{"compound": "tetragonal SnHfGe2O8", "space_group": "I-4", "system": "uniaxial [001] strain of -0.8%", "method": "SevenNet-l3i5 (machine-learned potential)", "volume [Å³ per atom]": 10.6}